Within HSE06 hybrid DFT, Re on the Mg site in MgO is found to have a distance from the Re atom to its nearest neighbour, O (charge +4) of 1.86 Å, a displacement of the Re atom from the lattice site (charge +4) of 0.00 Å, a distance from the Re atom to its nearest neighbour, O (charge +3) of 1.95 Å, a displacement of the Re atom from the lattice site (charge +3) of 0.01 Å, a distance from the Re atom to its nearest neighbour, O (charge +2) of 2.03 Å and a displacement of the Re atom from the lattice site (charge +2) of 0.00 Å.